bare Ru(0001), (cyclopentadienyl)tris(dimethylamido)hafnium adsorbed on a full inhibitor layer of butylphosphonic acid (bound by BuPO3H2 → PC4H10O3* + ½ H2; 5.7 per nm²), 1.57 nm² cell
functional: rev-vdW-DF2//r2SCAN+rVV10
remark: not checked against measurements; the reference layer relaxed to a lower form
molecular adsorption energy (negative if bound): -0.57 eV

bare C54-TiSi2(001), HfCl4 adsorbed on a full inhibitor layer of ethanol (bound by EtOH → C2H5O* + H*; 5.1 per nm²), 1.57 nm² cell
functional: rev-vdW-DF2//r2SCAN+rVV10
remark: not checked against measurements; the slab has a lower form
molecular adsorption energy (negative if bound): -0.31 eV

bare Co(0001) surface, HfCl4 adsorbed on a full inhibitor layer of butanethiol (bound by BuSH → C4H9S* + ½ H2; 6.1 per nm²), less one molecule per cell,, 1.47 nm² cell
functional: rev-vdW-DF2//r2SCAN+rVV10
remark: not checked against measurements
molecular adsorption energy (negative if bound): -0.38 eV

amorphous Si3N4 with 4.3 NH2 and 4.3 NH per nm², dicarbonyl(methylcyclopentadienyl)(nitrosyl)molybdenum adsorbed, 1.16 nm² cell
functional: optB88-vdW//r2SCAN+rVV10
remark: not checked against measurements; one patch of a glass that a learned potential made; the slab has a lower form
molecular adsorption energy (negative if bound): -1.00 eV

amorphous SiO2 with 4.1 OH per 100 Å² of surface, (tert-butyl)(dimethylamino)dimethylsilane adsorbed, 1.45 nm² cell
functional: rev-vdW-DF2//r2SCAN+rVV10
remark: not checked against measurements; one patch of a glass that a learned potential made; the slab has a lower form
molecular adsorption energy (negative if bound): -1.01 eV

bare W(110), MoCl5 adsorbed on a full inhibitor layer of (dimethylamino)dimethyl(octyl)silane (bound by SiMe2(nOct)(NMe2) → SiC11H26N* + CH3*; 1.3 per nm²), less one molecule per cell,, 1.48 nm² cell
functional: optB88-vdW//r2SCAN+rVV10
remark: not checked against measurements; the inhibitors move aside, over an unknown barrier
molecular adsorption energy (negative if bound): -6.39 eV

amorphous Al2O3 with 7.2 OH per nm², 1,3-dimethylimidazol-2-ylidene adsorbed, 1.11 nm² cell
functional: optB88-vdW//r2SCAN+rVV10
remark: not checked against measurements; one patch of a glass that a learned potential made; the slab has a lower form
molecular adsorption energy (negative if bound): -1.99 eV

AlN(0001) with 3/4 ML NH2 and 1/4 ML NH3 on the top-layer Al atoms, butanal adsorbed, 1.00 nm² cell
functional: rev-vdW-DF2//r2SCAN+rVV10
remark: not checked against measurements; a lower, reacted state exists; the polar slab has an unscreened field
molecular adsorption energy (negative if bound): -0.43 eV

bare Cu(111) surface, tetrakis(dimethylamido)hafnium adsorbed on a full inhibitor layer of 2,2,6,6-tetramethyl-3,5-heptanedione (enol) (bound by Hthd → C11H19O2* + ½ H2; 1.3 per nm²), less one molecule per cell,, 1.48 nm² cell
functional: rev-vdW-DF2//r2SCAN+rVV10
remark: not checked against measurements
molecular adsorption energy (negative if bound): -1.44 eV

clean TiN(100) surface, tricarbonyl(trimethylenemethane)ruthenium adsorbed on a full inhibitor layer of trimethoxy(propyl)silane (bound by Si(nPr)(OMe)3 → SiC5H13O2* + CH3O*; 1.7 per nm²), less one molecule per cell,, 1.78 nm² cell
functional: rev-vdW-DF2//r2SCAN+rVV10
remark: not checked against measurements
molecular adsorption energy (negative if bound): -1.16 eV

hydroxylated monoclinic ZrO2(-111), with 4.5 bridging OH per nm², bis(ethylcyclopentadienyl)ruthenium adsorbed on a full inhibitor layer of butanal (bound by butanal + H* → C4H9O*; 3.0 per nm²), less one molecule per cell,, 1.33 nm² cell
functional: HSE06-D3(BJ)//r2SCAN+rVV10
remark: not checked against measurements
molecular adsorption energy (negative if bound): -1.31 eV

Si(100)-(2×1) with two H per dimer, one on each dimer atom, H2 adsorbed, 1.18 nm² cell
functional: rev-vdW-DF2//r2SCAN+rVV10
remark: not checked against measurements
molecular adsorption energy (negative if bound): -0.05 eV

amorphous HfO2 with 6.7 OH per nm², bis(cyclopentadienyl)dimethylhafnium adsorbed on a full inhibitor layer of (dimethylamino)trimethylsilane (bound by SiMe3(NMe2) + H* → SiC3H9* + C2H7N; 2.5 per nm²), less one molecule per cell,, 1.19 nm² cell
functional: optB88-vdW//r2SCAN+rVV10
remark: not checked against measurements; one patch of a glass that a learned potential made
molecular adsorption energy (negative if bound): -1.28 eV

amorphous TiO2 with 4.1 OH per nm², H2 adsorbed on a full inhibitor layer of acetylacetone (enol) (bound by Hacac + OH* → C5H7O2* + H2O; 2.0 per nm²), 1.46 nm² cell
functional: optB88-vdW//r2SCAN+rVV10
remark: r2SCAN+rVV10 missed its lab check on layers' densities and losses; one patch of a glass that a learned potential made
molecular adsorption energy (negative if bound): -0.17 eV

wurtzite CoO(0001) with 5.7 bridging OH per nm² (a model of cobalt's native oxide), aniline adsorbed, 1.40 nm² cell
functional: rev-vdW-DF2//r2SCAN+rVV10
remark: not checked against measurements; includes a rearrangement of the surface; this method nearly closes the oxide's gap
molecular adsorption energy (negative if bound): -1.43 eV

bare Mo(110) surface, H2 adsorbed on a full inhibitor layer of ethanol (bound by EtOH → C2H5O* + ½ H2; 5.9 per nm²), 1.54 nm² cell
functional: r2SCAN+rVV10
remark: this method missed its lab check on layers' densities and losses; the reference surface relaxed to a lower form
molecular adsorption energy (negative if bound): -0.04 eV